{"compound": "4H-SiC", "system": "complex formed by fluorine in an interstitial position and a magnesium-for-silicon substitution, 4H polytype, charge 0, spin 1/2, on the quasi-cubic site of Si, about Cs symmetry, nucleus: Si with 4 C at 1.85 to 1.90 Å, 1.85 Å from the atom with the most spin, mean of 2 alike", "method": "r2SCAN on HSE06 geometries", "remark": "the isotropic part lacks core polarization", "²⁹Si Fermi contact term [MHz]": 26.5, "silicon-29 dipolar hyperfine coupling constant (A∥ − A_iso)/2 [MHz]": -0.54}
{"compound": "diamond cubic Si", "system": "complex formed by substitutional germanium and substitutional gold, charge 0, spin 3/2, about C3v symmetry, nucleus: Si with 4 Si at 2.34 to 2.36 Å, 3.87 Å from the atom with the most spin, mean of 6 alike", "method": "DD-PBE0 on HSE06 geometries", "remark": "the ground state is unsure; the isotropic part lacks core polarization", "²⁹Si Fermi contact term [MHz]": -3.61, "silicon-29 dipolar hyperfine coupling constant (A∥ − A_iso)/2 [MHz]": -1.30}